## ZrHfO₄ (Pc, No. 7), hydrogen–magnesium defect pair (Hᵢ–Mg_{Hf}), polar orthorhombic phase, Hf and Zr in alternate (001) planes, charge 0, spin 1/2, about C1 symmetry, nucleus: Zr with 7 O at 2.02 to 2.28 Å, 2.27 Å from the atom with the most spin
HSE06 results
remark: this charge is never the stable one; the isotropic part is numerically unsure by about 3 MHz; the isotropic part lacks core polarization
isotropic component of the ⁹¹Zr hyperfine tensor: 8.72 MHz

## baddeleyite (ZrO₂), vacancy–niobium defect pair (V_{O}–Nb_{Zr}), charge -2, spin 1/2, on the O site with 4 Zr at a mean 2.21 Å, about C1 symmetry, nucleus: Zr with 6 O at 2.11 to 2.24 Å, 3.12 Å from the atom with the most spin
DD-PBE0 on HSE06 geometries results
remark: hardly checked against measurements for such a metal; the isotropic part is numerically unsure by about 3 MHz; the isotropic part lacks core polarization
isotropic component of the ⁹¹Zr hyperfine tensor: -11.7 MHz

## ZrSiO4 (I41/amd), vacancy of O, charge +1, spin 1/2, about Cs symmetry, nucleus: Zr with 7 O at 2.03 to 2.27 Å, 3.78 Å from the atom with the most spin
HSE06 results
remark: this charge is never the stable one; the isotropic part is numerically unsure by about 3 MHz; the isotropic part lacks core polarization
isotropic component of the ⁹¹Zr hyperfine tensor: -9.82 MHz

## HfO2 (Pca21), Zr on Hf's site next to Zr on Hf's site, charge -1, spin 1/2, about C1 symmetry, nucleus: Zr with 7 O at 2.08 to 2.27 Å, part of the defect and with the most spin
r2SCAN on HSE06 geometries results
remark: hardly checked against measurements for such a metal; much of the isotropic part may be the PAW potential's error; the isotropic part is numerically unsure by about 3 MHz; the electron may be partly the host's own; the orbital term is left out, and may be large; the isotropic part lacks core polarization; in a test radical the isotropic part was over 25% off the all-electron value
isotropic component of the ⁹¹Zr hyperfine tensor: 37.6 MHz

## cubic Y₂O₃, zirconium–calcium defect pair (Zr_{Y}–Ca_{Y}), charge +1, spin 1/2, on the Y site with 6 O at a mean 2.28 Å and the Y site with 6 O at a mean 2.28 Å, about C1 symmetry, nucleus: Zr with 6 O at 2.07 to 2.22 Å, part of the defect, 5.59 Å from the atom with the most spin
HSE06 results
remark: the isotropic part is numerically unsure by about 3 MHz; the isotropic part lacks core polarization
isotropic component of the ⁹¹Zr hyperfine tensor: 0.04 MHz

## AlN, zirconium–yttrium defect pair (Zr_{Al}–Y_{Al}), charge -1, spin 1, about Cs symmetry, nucleus: Zr with 5 N at 2.10 to 2.79 Å, part of the defect and with the most spin
PBEsol on HSE06 geometries results
remark: hardly checked against measurements for such a metal; sensitive to the k-mesh; much of the isotropic part may be the PAW potential's error; the isotropic part is numerically unsure by about 3 MHz; the orbital term is left out, and may be large; the isotropic part lacks core polarization
isotropic component of the ⁹¹Zr hyperfine tensor: 2.78 MHz

## low quartz (SiO₂), zirconium–zirconium defect pair (Zr_{Si}–Zr_{Si}), charge +1, spin 1/2, about C1 symmetry, nucleus: Zr with 6 O at 1.90 to 2.83 Å, part of the defect, 2.17 Å from the atom with the most spin
PBEsol on HSE06 geometries results
remark: the isotropic part is numerically unsure by about 3 MHz; the isotropic part lacks core polarization
isotropic component of the ⁹¹Zr hyperfine tensor: 19.2 MHz